(111) face of TiN with a full O adlayer, one-third H-capped, occupying the positions of the missing next N layer, N atom (in C2H8N, which has no bond to the surface; bonded to 2 H and 2 C; donating 2 H bonds to O) of reacted HNMe2 (turned into C2H8N (with H from the slab, with no bond to the surface)), adsorption density 1.08 nm⁻² / r2SCAN ΔSCF on r2SCAN+rVV10 geometries (remark: its lab check passed, but had no case like this; an idealized termination; other products may be lower) / initial-state contribution to the N 1s core-level shift relative to the substrate peak 2.96 eV